{"formula": "rhombohedral Cu4 W1", "sg": "R-3m, rhombohedral", "xc": "PET-OMat-S (machine-learned potential)", "stiffness matrix element C11 [GPa]": 216.7, "stiffness matrix element C12 [GPa]": 183.2, "stiffness matrix element C13 [GPa]": 99.63, "stiffness matrix element C33 [GPa]": 257.6, "stiffness matrix element C44 [GPa]": 56.92}
{"formula": "tetragonal ordered W0.5Mo0.5Pt", "sg": "P4/mmm, tetragonal", "xc": "SOGGA", "mean atomic volume [Å³ per atom]": 14.9}
{"formula": "rhombohedral Br1 Cs1 F2", "sg": "R-3m, rhombohedral", "case": "+1.5% (0001) biaxial strain, out-of-plane dimension fixed", "xc": "MS0", "calculated lowest direct bandgap [eV]": 3.948}
{"formula": "tetragonal Br1 Sb1 Zn2", "sg": "P-4m2, tetragonal", "xc": "DFT-HSE06", "calculated electronic band gap [eV]": 1.74}
{"formula": "Rb5TlC2O6F2", "sg": "Pm", "xc": "DFT-HSE06", "highest Γ-point phonon frequency of the simulation cell [cm-1]": 1482}
{"formula": "orthorhombic C2 N1 V3", "sg": "Immm, orthorhombic", "case": "+1.5% (001) biaxial strain, out-of-plane dimension fixed", "xc": "DFT-HSE06", "lowest q = 0 optical phonon frequency ν_opt (minus sign if imaginary) [cm-1]": -184.9}
{"formula": "Si4C3Ge", "sg": "Pmm2", "case": "+2% biaxial strain in the (001) plane, other dimensions held", "xc": "PET-MAD-S 1.6 (machine-learned potential)", "E_strain [meV per atom]": 11.41, "avg. in-plane stress (+ = tension) [GPa]": 7.106}
{"formula": "monoclinic Hf1 O8 Ti1 Zr2", "sg": "Pm, monoclinic", "case": "+3% (001) biaxial strain, out-of-plane dimension fixed", "xc": "DFT-r2SCAN", "E_strain [meV per atom]": 28.77, "avg. in-plane stress (+ = tension) [GPa]": 7.214}
{"formula": "SnSeTe", "sg": "P-3m1", "case": "+3% biaxial strain in the (0001) plane, other dimensions held", "xc": "DFT (LDA)", "remark": "doubtful: it relaxed to a cell whose proportions differ from the given one's by over 8%", "lowest q = 0 optical phonon frequency ν_opt (minus sign if imaginary) [cm-1]": 13.73}
{"formula": "orthorhombic O4 Rb2 Sb1 Tl1", "sg": "Imm2, orthorhombic", "xc": "AM05", "relative permittivity ε_r (electronic contribution, averaged over directions)": 3.540, "orientationally averaged refractive index in the long-wavelength limit": 1.881}
{"formula": "monoclinic magnesium pyrovanadate", "sg": "C2/m, monoclinic", "xc": "DFT-r2SCAN", "remark": "without LO-TO splitting", "highest phonon wavenumber at q = 0 (without LO–TO splitting) [cm-1]": 933}
{"formula": "Y2Ag2Se3S", "sg": "Cm", "case": "at 8 GPa", "xc": "DFT-HSE06", "calculated lowest direct bandgap [eV]": 2.321}
{"formula": "orthorhombic potassium tantalate", "sg": "Cmmm, orthorhombic", "xc": "DFT-r2SCAN", "remark": "doubtful: two programs disagree under PBEsol", "lowest q = 0 optical phonon frequency ν_opt (minus sign if imaginary) [cm-1]": 40.98}
{"formula": "triclinic Cl3 F1 P1 Rb1", "sg": "P1, triclinic", "case": "at the lattice parameters of RbAsCl3F", "xc": "DFT-PBEsol", "remark": "without LO-TO splitting", "highest phonon wavenumber at q = 0 (without LO–TO splitting) [cm-1]": 765}
{"formula": "1T-titanium diselenide", "sg": "P-3m1, trigonal", "case": "uniaxially strained by +3.6% along [11-20], zero transverse strain", "xc": "PBEsol+DMFT", "largest long-lived d-shell local moment in the paramagnetic state [μ_B]": 0.052, "maximum short-time (τ = 0) d-shell moment [μ_B]": 1.460, "mass enhancement m*/m": 1.098}
{"formula": "rhombohedral Mo3 S8 Te1", "sg": "R-3m, rhombohedral", "xc": "DFT-HSE06", "calculated electronic band gap [eV]": 0.00}